Compound; Space group; System; Method; Remark; Result
AgP2BiSe6; No. 148; 2D form, 3L; PBE0@PBE; doubtful: the k-mesh, or the interpolation on it, may be too coarse; ionization potential (IP) 6.39 eV
GeC7; P-43m; neutral Li interstitial, 64-atom cell, Ge-rich; r2SCAN meta-GGA; doubtful: it includes the strain energy of another functional's geometry; ΔE_f 5.33 eV
ordered In0.8Al0.2P0.4As0.6; No. 160; (11-20) slab, 6.4 Å thick film; PBE+D3(BJ); -; E_vac − E_CBM 4.38 eV
ordered Ba0.5Ca0.5Ga2P2; No. 164; (11-20) slab, 3.9 Å thick film; DFT (PBE); -; surface energy per unit area 0.49 J/m2
YSc2AlN4; Pmmm; O substituting for N (next to 2 Al and 4 Sc), 1 in 16; DFT (PBEsol); -; calculated occupied-unoccupied gap 0.000 eV
ordered In0.75Ga0.25Se0.25S0.75; -; 2D form; HSE06 hybrid DFT; doubtful: it includes the strain energy of another functional's geometry; alloy formation energy referenced to the corresponding In3GaSe4 and In3GaS4 sheets 0.365 meV per atom
ferrite (Fe); -; (001) slab, 8.5 Å thick film; DFT (PBE); -; net magnetization 2.66 Bohr magnetons per atom
TiIrSi2; No. 31; -; DFT (PBEsol); -; density of states N(E) averaged over approximately E_F ± 0.2 eV 0.535 states/eV per atom
orthorhombic BaCl2; No. 62; v_Ba[0] defect, calculated in a cell of 24 atoms; DFT (PBEsol); -; "calculated largest energy gap near the Fermi level 2.492 eV; calculated occupied-unoccupied gap 2.294 eV"
AlFe; No. 221; (110) slab, 6.0 Å thick film; DFT (PBEsol); -; surface energy per unit area 2.33 J/m2
ScHO2; No. 36; 2D form, layer count 1; HSEsol; -; calculated bandgap 5.34 eV
VNbC2; No. 166; O_i[0] defect, calculated in a cell of 28 atoms; PW91+U; -; density of states N(E) averaged over approximately E_F ± 0.4 eV 0.412 states/eV per atom